Computed values

Calculations on a B-vacancy complex (B_{Si}–v_{Si}) in silicon-I (charge -1, spin 1, about C3v symmetry, nucleus: Si with 4 Si at 2.36 to 2.37 Å, 2.37 Å from the atom with the most spin, mean of 6 alike) with r2SCAN on HSE06 geometries yield a local spin population from Voronoi analysis of 0.044 electrons.

With r2SCAN-D4//ωB97X-D3(BJ), we obtain for the gas-phase dissociative electron attachment e⁻ + ZnMe(NHtBu) → Zn(NHtBu) + CH3⁻ (remark: not checked against measurements) a thermochemical threshold E_th(0 K) of 3.14 eV.